Calculated properties

Formula	Space group	Case	Theory	Result
WSi$_2$C$_3$	Imm2	(010) slab, slab thickness = 14.3 Å	SevenNet-0 (machine-learned potential)	surface energy σ 1.65 J m⁻²
V15Ru	Pm-3m	-	LDA	mean density of states in a window of roughly ±0.4 eV centred on E$_F$ 1.473 states/eV per atom
TiSn$_4$Se$_{10}$	C2/m	freestanding sheet, 1L	HSE06+D3	computed bandgap energy 0.83 eV
InN	F-43m	Ag substituting for In, 1 in 16	PBEsol	M$_{tot}$ per cell 2.046 Bohr magnetons; maximum site-projected spin moment 0.376 Bohr magnetons
Sc$_4$PtAu$_2$Zn	R$\bar{3}$m	(11$\bar{2}$0) slab, slab thickness = 9.4 Å	HSE06	computed bandgap energy 0.00 eV
Li$_2$MgI$_4$	Cmmm	neutral I vacancy defect ($\mathrm{Vac_{I}}$) (5-fold site), 42-atom simulation cell	HSE06	computed largest E$_g$ near the Fermi energy 2.800 eV; computed energy gap between occupied and unoccupied states 1.223 eV; M$_{tot}$ per cell 1 Bohr magnetons; maximum site-projected spin moment 0.088 Bohr magnetons
Sc3Zn2Ga	P4/mmm	neutral Sc vacancy (next to 4 Ga and 4 Zn), 24-atom cell	r2SCAN	average nearest-neighbor outward relaxation at the defect site -0.227 Å; maximum host-atom displacement Δr$_{max}$ 0.242 Å
MoNi8	I4/mmm	(100) surface, 3.7 Å film	HISS	mean density of states in a window of roughly ±0.2 eV centred on E$_F$ 0.211 states/eV per atom; spin polarization near the Fermi level 20.37 %; maximum site-projected spin moment 0.849 Bohr magnetons
ordered Hf$_2$In$_{0.5}$Ga$_{0.5}$C	C2/m	-	PET-OMat-S (machine-learned potential)	polycrystalline shear wave velocity 2.846 km/s; Debye temperature from elastic wave velocities 363.7 K
KTlCu$_2$Cl$_4$	I222	(010) slab, slab thickness = 14.7 Å	HSE06	computed bandgap energy 4.15 eV
Nb$_3$B$_2$	P4/mbm	Br-for-B substitution ($\mathrm{Br_{B}}$), on 1 of 12 sublattice sites	r2SCAN	substitutional energy 4.25 eV
ordered In$_{0.8}$Ga$_{0.2}$As	R3m	(11$\bar{2}$0) slab, slab thickness = 6.4 Å	PBEsol	electron affinity 4.60 eV